Calculated properties

CuMg2V2O8 in P21/c | HSE06 | band strength A of the most intense infrared absorption with the HSE06 hybrid functional: 2165 km/mol per formula unit | total IR intensity per unit volume (HSE06): 75.16 km/mol per Å³ | relative contribution of the most intense peak to the total infrared intensity at the HSE06 level: 20 % | frequency of the highest optical mode at Γ calculated with the HSE06 hybrid functional, neglecting LO–TO splitting: 970 cm^-1
SrCaF4 in Cmc21 | HSE06 | band strength A of the most intense infrared absorption with the HSE06 hybrid functional: 238 km/mol per formula unit | total IR intensity per unit volume (HSE06): 14.56 km/mol per Å³ | relative contribution of the most intense peak to the total infrared intensity at the HSE06 level: 17 % | frequency of the highest optical mode at Γ calculated with the HSE06 hybrid functional, neglecting LO–TO splitting: 426 cm^-1